Calculated properties

Q: What does rev-vdW-DF2 give for Cs6BiTe in No. 38?
A: The mass density is 3.44 g/cm3, the energy relative to competing phases is 78 meV atom⁻¹ and the N(EF) is 0.49 per eV per atom.

Q: What does VASP (PBEsol, Makov-Payne) give for threefold-coordinated oxygen vacancy adjacent to Sr in polar HfO2 at Δμ(O) = −4.5 eV (remark: Fermi level 2 eV below the conduction edge)?
A: The formation energy is 1.70 eV.

Q: What does our DFT code (PBE) give for Pd3Zn on Ir(111) at 180 °C and −0.3% strain?
A: The center of the d band is -2.36 eV, the lowest exchange energy Eex with the second layer is 0.58 eV, the C–O stretching mode of atop-bound CO is 2056 cm⁻¹ and the adsorbed CO coverage is 0.50 ML.

Task: estimate the DFT-r2SCAN result for RbNaTiO3 in Cmcm.
Answer: formation energy from the elements -2.7 eV/atom

Q: What does DFT-r2SCAN give for Hf2ReOs in Fm-3m?
A: The formation energy from the elements is -0.6 eV/atom.

Task: estimate the HSE06 defect energies in mass action result for 4H-SiC, doped with 10^17.8 cm⁻³ Al, grown at 1450 °C with anion share 1 and 10^−1 bar of hydrogen, annealed at 1200 °C (remark: hydrogen from H2 or its compound with the anion, whichever gives it the lower chemical potential).
Answer: log10 of the free hole concentration p in cm⁻³ 16.91 and supersaturation in energy terms -0.904 eV

Task: estimate the DFT code (r²SCAN) result for the HKMG stack (HfN gate, 2.6 nm HfO2 HK, 0.4 nm SiO2 IL, O plane containing 3 N).
Answer: VT -0.734 V, log₁₀ Jg -0.670 A/cm² and effective work function (EWF) 3.47 eV

Q: What does DFT-r2SCAN give for the (10-1) surface of HfZr2 in C2/m?
A: The work function Φ is 3.5 eV.

Q: What does DFT-r2SCAN give for LaIr3Ga2 in No. 191?
A: The net spin moment is 0.0 μB per atom.

Q: What does DFT-r2SCAN give for BaSiAs2 in No. 119?
A: The net spin moment is 0.0 μB per atom.

Q: What does an optimally tuned hybrid (PBE-based, with a spin-orbit correction) give for BiCl3 in No. 147?
A: The computed Eg^dir − Eg (optimally tuned hybrid) is 0.27 eV.

Task: estimate the r²SCAN+rVV10 result for BaInSnH in No. 156.
Answer: net spin moment 0.0 μB per atom